Calculated properties

At the DFT-r2SCAN level, SnCuLa2O6 (No. 11) shows a B_0 of 149 GPa.

At the DFT-r2SCAN level, a B_i center in Sn4Pd3 (No. 12) shows a binding energy E_b of one inserted B atom of -2.19 eV, a partial atomic volume of a single added B atom of 10.1 Å³ and a change in the cell's net magnetic moment due to a single boron interstitial of 0.00 μB.

According to rev-vdW-DF2, LiH5C3O4 (No. 14) has an exfoliation energy per unit area of 10.43 meV/Å².

At the DFT-r2SCAN level, Ga2MgTh2 (No. 127) shows a mean atomic volume of 25 Å^3/atom.

According to DFT-r2SCAN, the (111) surface of ZrTa11Si24 (C2) has a surface energy γ of 2.0 J/m².

At the DFT-r2SCAN level, zinc-blende boron monophosphide (No. 216) (remark: no self-trapped carrier was found) shows a hole self-trapping energy of 0.00 eV.

According to DFT-r2SCAN, RuTa8Ti7C16(30-2) (No. 2) has a work function φ of 3.7 eV.

At the DFT-HSE06 level, AsTeSe2 (P1) shows a calculated band-gap energy of 1.0 eV.

According to DFT-r2SCAN, SnTi2CaO6(100) (No. 26) has a surface energy γ of 0.5 J/m².

At the DFT-r2SCAN level, Ni12Nd2P7 (No. 174) shows a crystallographic density D_x of 7.61 g/cm^3, a ΔE vs. competing phases of 24 meV per atom and a total DOS at the Fermi energy of 0.45 per eV per atom.

According to r2SCAN+rVV10, dipotassium acetylide (K2C2) (No. 142) has a shear elastic modulus of 9 GPa and an elastic modulus (E) of 23 GPa.

At the DD-r2SCANH with spin-orbit coupling level, ZnCdTe2 (No. 122) shows a difference between the lowest direct and fundamental band gaps (E_dir − E_g) in DD-r2SCANH of 0.00 eV.